Simulation summary

r2SCAN predicts that Ta4Nb5In in P4/mmm has a zz component of the In electric-field-gradient tensor in its principal axis system of -2.68 ×10²¹ V/m², an electric field gradient asymmetry η at the indium nucleus of 0.00, an absolute value of the nuclear quadrupole coupling constant of indium of 50.0 MHz and a highest In NQR frequency of 8.33 MHz.
r²SCAN+rVV10 predicts that LaSe2S in Cmcm has a width of the hyperbolic region of 2.67 eV and an average interband contribution to Im(ε) in the 800–2500 nm range of 6.3.